Computed values

## clean Ru(0001), reaction C3H7O* + H2 → iPrOH + H* at a full inhibitor layer of isopropanol (bound by iPrOH → C3H7O* + ½ H2; 3.8 per nm²), 1.57 nm² cell, gas at 10 Pa
transition-state theory on optB88-vdW//r²SCAN+rVV10 results
remark: r2SCAN+rVV10 missed its lab check on layers' densities and losses; a lower path may exist
log10 of the reverse rate constant in s⁻¹ (250 °C): 8.1
log10 of the reaction probability per collision (250 °C): -5.9

## bare TiN(100), reaction W(CO)6 → W(CO)5* + CO* at a full inhibitor layer of aniline (bound by aniline → C6H6N* + ½ H2; 4.5 per nm²), 1.78 nm² cell, gas at 10 Pa
transition-state theory on optB88-vdW//r²SCAN+rVV10 results
remark: not checked against measurements; an unconfirmed saddle; with estimated vibrations
log10 of the reverse rate constant in s⁻¹ (250 °C): 2.8

## clean W(110), reaction MoF6 → MoF5* + F* at a full inhibitor layer of butanethiol (bound by BuSH → C4H9S* + ½ H2; 6.1 per nm²), 1.48 nm² cell, gas at 10 Pa
transition-state theory on r²SCAN+rVV10 results
remark: not checked against measurements; each molecule is taken to wait as the bound ion; from a constrained structure, not a true saddle; other bonds change too; the inhibitors move aside, over an unknown barrier; the top may be a constrained point on the way into the layer; with estimated vibrations
log10 of the reverse rate constant in s⁻¹ (400 °C): -3.7
log10 of the reaction probability per collision (400 °C): -5.9

## clean Mo(110), reaction C3H9Si* → CH3* + C2H6Si* at a full inhibitor layer of chlorotrimethylsilane (bound by SiMe3Cl → SiC3H9* + Cl*; 2.0 per nm²), 1.54 nm² cell
transition-state theory on optB88-vdW//r²SCAN+rVV10 results
remark: r2SCAN+rVV10 missed its lab check on layers' densities and losses; the products may lie far above their lowest places; with estimated vibrations
log10 of the reverse rate constant in s⁻¹ (250 °C): 9.7

## clean Cu(111), reaction Mo(PhEt)2 → Mo(PhEt)* + PhEt* (Mo(PhEt)2 = bis(ethylbenzene)molybdenum), 1.48 nm² cell, gas at 10 Pa
transition-state theory on r²SCAN+rVV10 results
remark: this method missed its lab check on sticking probabilities; a structure isn't fully relaxed; the path was followed in a higher electronic state; the saddle covers only part of the step
log10 of the reverse rate constant in s⁻¹ (250 °C): -1.6

## wurtzite CoO(0001) with 5.7 bridging OH per nm² (a model of cobalt's native oxide), reaction O-H* + MoO2Cl2 → O-MoO2Cl* + HCl at a full inhibitor layer of 3-hexyne (bound by hexyne + H* → C6H11*; 2.8 per nm²), less one molecule per cell,, 1.40 nm² cell, gas at 10 Pa
transition-state theory on HSE06-D3(BJ)//r²SCAN+rVV10 results
remark: not checked against measurements; other bonds change too; with estimated vibrations
log10 of the reverse rate constant in s⁻¹ (400 °C): 9.1

## amorphous Al2O3 with 7.2 F per nm², reaction F* + MoCl5 → Cl* + MoFCl4, 1.11 nm² cell, gas at 10 Pa
transition-state theory on optB88-vdW//r²SCAN+rVV10 results
remark: r2SCAN+rVV10 missed its lab check on sticking probabilities; one patch of a glass that a learned potential made; other bonds change too; the slab has a lower form; with estimated vibrations
log10 of the reverse rate constant in s⁻¹ (250 °C): 9.8

## a-HfO2 with a surface OH coverage of 6.7 per nm², reaction Hf(NEtMe)4 → HfC12H32N4(H)* (in which the surface's O-H bond parts, with what it took from the surface in brackets; Hf(NEtMe)4 = tetrakis(ethylmethylamido)hafnium) at a full inhibitor layer of butanethiol (bound by BuSH + OH* → C4H9S* + H2O; 3.3 per nm²), 1.19 nm² cell, gas at 10 Pa
transition-state theory on ωB97M-V//r²SCAN+rVV10 results
remark: not checked against measurements; from a constrained structure, not a true saddle; one patch of a glass that a learned potential made; the top may be a constrained point on the way into the layer; with estimated vibrations
log10 of the reverse rate constant in s⁻¹ (250 °C): 0.6

## Si(100)-2×1 fully covered by H–Si–Si–OH dimers with the same orientation along the row, reaction O-H* + MoCl5 → O-MoCl4* + HCl, 1.18 nm² cell, gas at 10 Pa
transition-state theory on rev-vdW-DF2//r²SCAN+rVV10 results
remark: this method missed its lab check on sticking probabilities; a lower, reacted state exists; other bonds change too
log10 of the reverse rate constant in s⁻¹ (250 °C): 11.4
log10 of the reaction probability per collision (250 °C): 0.0

## β-Si3N4(0001) with 6.0 OH and 6.0 NH per nm², carrying the product of O-H* + Mo(NMe2)4 → O-Mo(NMe2)3* + HNMe2, reaction Mo(NMe2)3* + H2 → MoH(NMe2)2* + HNMe2, 1.50 nm² cell, gas at 10 Pa
transition-state theory on ωB97M-V//r²SCAN+rVV10 results
remark: not checked against measurements; the precursor's own reaction is doubtful; the slab has a lower form
log10 of the reverse rate constant in s⁻¹ (250 °C): 5.2
log10 of the reaction probability per collision (250 °C): -14.0